{"compound": "NaKMg₂BiSb", "space_group": "Aem2, #39", "method": "r2SCAN", "hole conductivity effective mass (directional harmonic mean) [mₑ]": 0.279}